According to r2SCAN+rVV10, layered hexagonal (held flat) GaN with Ca on 16.7% of the cation sites and Ti on 16.7% of the cation sites (stress-free, one quasi-random Ga32Ca8Ti8N48 cell) has an average effective coordination number of N of 3.7 and a mean bond length around N of 2.003 angstrom. At the RPBE ΔSCF on r2SCAN+rVV10 geometries level, a C atom (bonded to O and 2 C, and to 2 W of the surface) of intact adsorbed acetylacetone (enol) on bare W(110) slab (adsorbed at a surface density of 0.88 × 10¹⁴ per cm²) (remark: not checked against measurements) shows a core-level C 1s binding-energy shift (relative to C bonded to O and 2 C in gaseous Hacac, 1.31, 1.38 and 1.49 Å from its heavy neighbours, after adding the adsorbate-free surface's work function) of -1.71 eV. At the LC-ωPBE-D3(BJ)/SMD//B3LYP-D4 level, the HF-induced splitting of the Si–N bond in a water-solvated silicon nitride cluster (Si(NH2)3-NHSi(NH2)3) (associative attack at 1 molar etchant, with 3 more water molecules included explicitly) (remark: this method missed its lab check; the change with temperature is unreliable; probably overstates the barrier, as another protonated group would leave first; ωB97M-V's Si-N barriers are far below those from measured etch rates) shows a log10 of the Eyring rate constant per bond (s⁻¹) at 80 °C and 1 M etchant of 5.5. At the HSE06 on r2SCAN geometries level, a Ga atom (neighbours O at 1.82, 1.84 and 1.86 Å; nearest metal Ga at 2.91 Å; 1.68 Å from the defect) with the most spin in its sphere at an O vacancy (charge +1; the missing O was bonded to 2 Ga and 1 Zn; nearest metals Ga at 1.7 Å, Ga at 1.8 Å, Zn at 2.2 Å, Zn at 3.0 Å and Ga at 3.0 Å) in gallium zinc oxide (amorphous, 2 Ga per 1 Zn) (remark: not checked against measurements; a learned potential made the glass; this method's Ga and In couplings were 30 to 70% too small in two measured radicals; the isotropic part lacks core polarization; this form is never the stable one in HSE06) shows a ⁶⁹Ga isotropic hyperfine coupling constant of 1472 MHz, a principal ⁶⁹Ga hyperfine coupling constant of smallest magnitude of 1406 MHz, a gallium-69 principal hyperfine parameter A of intermediate magnitude of 1408 MHz and a ⁶⁹Ga hyperfine tensor eigenvalue of greatest magnitude of 1603 MHz. According to HSE06, interstitial Ta in 4H-SiC (space group P63mc) (in its lowest form at each charge) (remark: it may have changed its form; not checked against measurements) has a change in defect formation energy at +2% biaxial strain in the (001) plane for charge state +1, with the Fermi level at the VBM of -903 meV. According to HSE06, interstitial gold (Au_i) in α-Al2O3 (total magnetic moment 1 μB for q = 0 and 0 μB for q = -1) (remark: one charge is never the lowest (negative U)) has a (0/−) thermodynamic transition level above the valence band edge of 5.43 eV and a (0/−) thermodynamic transition level below the conduction band edge of 2.68 eV. At the LAK on r2SCAN geometries level, an O atom (bonded to 2 In, 1 Ga and 1 Zn; 3.10 Å from the defect) at interstitial H (charge -1; as a hydroxyl; nearest metals Zn at 2.5 Å, Ga at 2.5 Å, Ga at 2.6 Å, Ga at 2.8 Å and Ga at 3.2 Å) in amorphous phase of In-Ga-Zn-O with 2:3:1 cation stoichiometry (remark: such values missed their lab check; a learned potential made the glass; metals trap two of the electrons, and in HSE06 such forms are almost never as stable as charge +1) shows a NQCC C_Q for ¹⁷O of -3.08 MHz. At the LDA on PBEsol geometries level, a random distribution of interstitial nitrogen in cubic Ta (space group Im-3m, no. 229) (N_defects/N_sites = 12.0/100) shows a density of states at the Fermi level of 0.87 states/(eV atom). At the PW6B95-D3(BJ)//ωB97X-D3(BJ) level, the gas-phase reaction Al(CH3CH(CH3)O)(CH3)2 + cyclo[NHSiH2NHSiH2] → Al(cyclo[NSiH2NHSiH2])(CH3)2 + CH3CH(CH3)OH (second reactant: a molecular model of a silazane ring of two Si; surface modeled: silicon nitride) (remark: not checked against measurements; a structure keeps a stray imaginary mode) shows an enthalpy of reaction at 298 K of 23.3 kJ mol⁻¹. At the one-shot HSE06 on r2SCAN+rVV10 orbitals and geometries level, a free-standing (-111) film of 6 cation layers cut from monoclinic (P21/c) ZrO2 (2×1 cell, bare) (remark: this method missed its lab check; the k-mesh can miss a band edge) shows an E_vac − E_VBM(bulk) averaged over both surfaces of 7.89 eV. According to r2SCAN (VASP), substitutional Sn on the Si site at the (111) extrinsic stacking fault in cubic Si (space group Fd-3m, no. 227) (in the q = 0 charge state) (remark: not checked against measurements) has a ΔE_seg (site adjacent to the fault plane, nearest position, negative = segregation favored) of -0.012 eV, an E_seg at the most stable site near the fault, negative for binding of -0.055 eV and a change in fault energy per 1% of sites, estimated for a dilute random solid solution of -0.8 mJ/m². According to r2SCAN+rVV10, HF adsorbed on bare Al(111) (coverage 0.91 per nm², intact) has a work function change upon adsorption of 0.57 eV. At the HSE06 on r2SCAN geometries level, a Zn atom (bonded to 4 O at 1.92 to 2.07 Å) in InGaZnO4 (amorphous) (defect-free quenched configuration #5) (remark: such values missed their lab check; a learned potential made the glass) shows a ⁶⁷Zn quadrupolar coupling constant C_Q of -16.8 MHz. According to r2SCAN-D4//ωB97X-D3(BJ), gaseous Sr(allyl)2 (name: bis(allyl)strontium) (remark: not checked against measurements) has a vertical ionization potential of 6.59 eV, an adiabatic ionization energy of 6.34 eV, an adiabatic electron affinity (AEA) of 0.49 eV and a vertical photodetachment energy of the anion of 0.68 eV. At the PBE0-D3(BJ) level, the gas-phase reaction Ir(MeCp)(chd) → IrH(chd) + cyclo[C(CH2)CHCHCHCH] (chd: 1,3-cyclohexadiene) (remark: the same calculation in ωB97M-V missed its lab check on main-group barriers; the saddle lies below the separated products; a bond opens before this saddle, over an unknown barrier) shows a one-step enthalpy of activation, 298 K of 198.7 kJ mol⁻¹ and an activation entropy at 298 K and 1 bar (one step) of 4 J/(mol K). At the ωB97M-V//ωB97X-D3(BJ) level, the gas-phase dissociative ionization e⁻ + GeCl2(OMe) → GeCl(OMe)⁺ + Cl + 2 e⁻ (remark: not checked against measurements) shows a thermodynamic threshold energy at 0 K of 11.48 eV. According to a mean-field microkinetic model on optB88-vdW//rev-vdW-DF2 (worse than guessing on published processes), WOCl4/SiHCl3/H2 thermal ALD of WSi2 (dosed in that order) on Si-terminated t-WSi2(112) (t = tetragonal) (doses: 10 Pa for 2 s then 100 Pa for 10 s then 100 Pa for 10 s, with 5 s purges) (remark: this model missed its lab check; some by-products' volatility is assumed; saturation is unsure, as dense layers rebuild the surface; etching; that may be false, as this functional puts deposition too far uphill; etching may be this functional's error) has a net Si GPC at 400 °C of -1.6 atoms/nm² and a net W GPC at 400 °C of -0.83 atoms/nm². At the r2SCAN with a full core hole level, a hydroxyl's O at interstitial H (charge +1) in indium zinc oxide (amorphous, 1 In per 3 Zn) (remark: such values missed their lab check; a learned potential made the glass; some sites include a lasting rearrangement of the glass) shows an E_onset(defect) − E_onset(defect-free) for the O K edge of the same atom, averaged over 15 sites of 1.68 eV, a shift of the O K-edge absorption threshold with respect to the same atom in the absence of the defect, minimum across 15 sites of 1.10 eV, an edge-onset shift ΔE in the O K-edge absorption spectrum versus the same atom in the defect-free host, highest of 15 sites of 1.94 eV, a site-to-site variation in the shift of the oxygen K-edge onset (1σ, 15 sites) of 0.24 eV, a mean shift of the O K-edge absorption onset for the 3 sites coordinated by 1 In and 2 Zn, relative to the same atom in the defect-free structure of 1.83 eV and a shift of the onset of the O K-edge absorption (relative to the same atom without the defect, mean over the 9 sites where it's bonded to 3 Zn) of 1.75 eV. According to r2SCAN-D4//ωB97X-D3(BJ), gaseous Zr(MeCp)Me(OMe) (name: methoxo(methyl)(methylcyclopentadienyl)zirconium) (remark: not checked against measurements) has a vertical ionization potential of 5.90 eV, an adiabatic ionization energy of 5.72 eV, a vertical electron affinity of 0.05 eV, an adiabatic electron affinity (AEA) of 0.15 eV and a vertical photodetachment energy of the anion of 0.18 eV. At the DD-RSH-CAM level, a silver substitutional on silicon (AgSi) in beta-Si3N4 (remark: less sure for a partly filled d or f shell) shows a (2−/3−) thermodynamic transition level above the valence band edge of 3.76 eV and a (2−/3−) thermodynamic transition level below the conduction band edge of 3.12 eV. According to r2SCAN+rVV10, a Si dangling bond bonded to two Si atoms and one O atom near the SiO2/strained Si0.75Ge0.25(001) interface, Si0.75Ge0.25 at the in-plane lattice constant of Si (0.7 Å into the Si0.75Ge0.25 from interface 2, total charge 0, reaction: Si• + H2O → Si-OH + H) (remark: one path at one site in one model; the released atom ends up bonded, not free; not checked against measurements) has a barrier for the forward reaction of 0.08 eV, a reverse reaction barrier of 1.17 eV and a reaction energy (negative = exothermic) of -1.09 eV. According to ωB97M-V/SMD//B3LYP-D4, the second intermediate in the aqueous cleavage of the Hf-O bond of Hf(OH)3-OHf(OH)3 (a cluster model of HfO2) by two HF (3 further explicit waters, etchant at 1 mol/L, its parts already together, a path on which the metal first binds the new group; at this point: with the bond whole and a new group other than water on the metal) has a bond order (Wiberg) of the Hf–O linkage to the departing fragment of 0.46, an IAO charge on the central Hf atom of 1.81 e and an IAO charge on the leaving O of -0.82 e. According to RPBE//rev-vdW-DF2, the reaction RuO3(OH)* → RuO3* + OH* on Ru(10-15) has an activation energy (E_a) relative to the adsorbed reactant state of 0.23 eV. According to PBEsol, monoclinic (P21/c) ZrO2 with Gd on 18.8% of the cation sites and compensating vacancies on 4.69% of the O sites (stress-free, one quasi-random Zr26Gd6O61 cell) (remark: not checked against measurements) has a min(a_pc, b_pc, c_pc) of 5.209 angstrom, an intermediate axis length of the pseudocubic unit cell of 5.237 angstrom and a length of the longest pseudocubic cell edge of 5.342 angstrom.